crystal & symmetry & functional & remark & enthalpy of formation [eV atom⁻¹] \\
\hline
BaAu$_{2}$Si & P6$_{3}$/mmc & DFT-LDA & doubtful: it includes the strain energy of another functional's geometry & -0.47 \\
C$_{5}$H$_{4}$N$_{2}$O$_{3}$Se$_{2}$ & P-1 & r2SCAN+D3(BJ) & - & -0.36 \\
Ca$_{2}$ScBiO$_{6}$ & R-3 & TPSS & - & -2.50 \\
ZrPd$_{2}$Sb & P6$_{3}$/mmc & r²SCAN & - & -0.73 \\
Zr$_{2}$Ge & P4/nmm & WC & doubtful: it includes the strain energy of another functional's geometry & -0.73 \\
CrWCo$_{10}$ & Cm & r²SCAN & doubtful: it includes the strain energy of another functional's geometry & 0.16 \\
Ni$_{9}$AuSn$_{2}$ & P-3m1 & MACE-MPA-0 (machine-learned potential) & - & -0.03 \\
Zr$_{3}$Rh & Pm-3n & r²SCAN & - & -0.34 \\
Ti6Y2N & P-3m1 & HSE & - & -0.29 \\
ordered Mg$_{0.25}$Hg$_{0.5}$Zn$_{0.25}$Te & P3m1 & r²SCAN & - & -0.48 \\
AlB2N2P & Imm2 & RPA@r2SCAN & - & -0.60 \\
AgPtIn$_{3}$ & P2/m & WC & doubtful: it includes the strain energy of another functional's geometry & -0.24 \\
Ru$_{2}$CoAl$_{3}$ & Cmmm & r²SCAN & - & -0.67 \\
LiSmS2 & R-3m & MACE-MPA-0 (machine-learned potential) & - & -1.81 \\
Lu$_{2}$Fe$_{2}$O$_{3}$Se$_{2}$ & I4/mmm & GGA-PBEsol & - & -1.89 \\
Pt$_{2}$B & P6$_{3}$/mmc & RPA@r2SCAN & - & -0.15 \\
BaWAs$_{3}$ & C2/m & PET-OMAD-S (machine-learned potential) & - & -0.20 \\
Fe$_{5}$Co$_{2}$Pt & R3m & GGA-PBEsol & - & 0.00 \\
MgZn2Te3 & Cc & MACE-MPA-0 (machine-learned potential) & - & -0.62 \\
V$_{2}$Os & P-3m1 & MACE-MPA-0 (machine-learned potential) & - & -0.27 \\
Hf$_{2}$Ga$_{2}$C & R-3m & r²SCAN & - & -0.63 \\
Zr$_{2}$TiGa$_{3}$ & P4/mmm & GGA-PBEsol & - & -0.46 \\
NaAcPb2S4 & #66 & GGA-PBEsol & - & -1.18 \\
Ti$_{2}$MnNi$_{2}$CoAl$_{2}$ & P-4m2 & PET-OMat-S (machine-learned potential) & - & -0.54 \\